the silver scandium protactinium sulfide Ag2Sc2PaS6 [C2/m, no. 12] was studied in r2SCAN meta-GGA, where its electron effective mass me* along the b direction equals 2.4 m_e, its effective electron mass at 16° to the [10−1] direction equals 3.3 m_e and its effective electron mass at 18° to the [101] direction equals 6.4 m_e.